Calculated properties

Pb7Mn2Si6O21 [R-3] by DFT (r2SCAN) -> ΔE_f -2.3 eV/atom